crystal	symmetry	system	theory	remark	result
zinc-blende GaAs	F-43m	Ga on As's site next to N on As's site, charge 0, spin 1, about Cs symmetry, nucleus: As with 4 Ga at 2.45 to 2.47 Å, 4.02 Å from the atom with the most spin, mean of 2 alike, the higher in isotropic coupling's size of 2 such	HSE06	the ground state is unsure; the isotropic part lacks core polarization; in a test radical the isotropic part was over 25% off the all-electron value	⁷⁵As isotropic hyperfine coupling constant a_iso 23.5 MHz; b(⁷⁵As) (anisotropic hf term, A∥ = a + 2b) 9.08 MHz
the gas-phase dissociative electron attachment e⁻ + Ti(C5Me5)H3 → Ti(C5Me5)H2⁻ + H	-	-	ωB97M-V//ωB97X-D3(BJ)	not checked against measurements	thermochemical threshold at 0 K 1.55 eV